DFT results

We ran DFT (PBEsol) on trigonal Li₃AcSb₂ (lithium actinium antimonide) (P-3m1) and found that its volume is 23.7 Å3/atom.
When Rh3AgCu4 (P2/m) is calculated with DFT (PBEsol), the average Rh-site bond length (12 nearest neighbors) is 2.649 angstrom.
We ran DFT (PBEsol) on rhombohedral SrTl₂Se₂O₈ (R-3m) and found that its volume is 16.1 Å3/atom.
We ran hybrid DFT (HSE06) on orthorhombic Sc₂Sb₂Se₃Te₃ (Imm2) (remark: doubtful: it includes the strain energy of another functional's geometry) and found that its formation enthalpy is -0.65 eV atom⁻¹.